DFT results

- Hf0.5Zr0.5O2 (polar orthorhombic, Pca2_1) co-doped with La on 3.12% and Y on 3.12% of cation sites, with charge-compensating vacancies on 1.56% of the O sublattice, no applied stress, random alloy modelled by one Hf15Zr15LaYO63 SQS, single-domain, axis convention: 1 the longest axis, 3 parallel to P on the fluorite-referenced branch: DFT (PBEsol) (remark: not checked against measurements) C44 82 GPa, C55 80 GPa, C66 112 GPa
- polar orthorhombic (Pca21) HfO2 with C on 3.12% of the cation sites, stress-free, one quasi-random Hf31CO64 cell, single domain, axis 1 the long one and 3 along the polarization as counted from fluorite: r2SCAN+rVV10 (remark: not checked against measurements) C44 90 GPa, C55 91 GPa, C66 128 GPa
- polar orthorhombic (Pca21) Hf0.5Zr0.5O2 with Ce on 12.5% of the cation sites, (001) film at +2% biaxial strain, one quasi-random Hf14Zr14Ce4O64 cell, single domain, axis 1 the long one and 3 along the polarization as counted from fluorite: DFT-LDA (remark: not checked against measurements) C44 81 GPa, C55 73 GPa, C66 101 GPa
- Hf0.5Zr0.5O2 (polar orthorhombic, Pca2_1) co-doped with Al on 6.25% and Sc on 6.25% of cation sites, with charge-compensating vacancies on 3.12% of the O sublattice, no applied stress, random alloy modelled by one Hf14Zr14Al2Sc2O62 SQS, single-domain, axis convention: 1 the longest axis, 3 parallel to P on the fluorite-referenced branch: DFT (PBEsol) (remark: not checked against measurements; a more distorted form of the stress-free polar phase is lower) C44 61 GPa, C55 48 GPa, C66 96 GPa